Computed values

PBEsol on rescaled r²SCAN geometries predicts that helium trapped by the copper vacancy in CuAl2 (I4/mcm, No. 140) (He with 10 Al and 3 Cu neighbors, one Al having left its site to become an antisite on the Cu sublattice) (remark: not checked against measurements) has an interstitial He–vacancy binding energy without zero-point correction (positive = attractive) of 0.48 eV and an energy released when the vacancy captures an interstitial He atom (positive if exothermic, with r²SCAN zero-point correction) of 0.48 eV.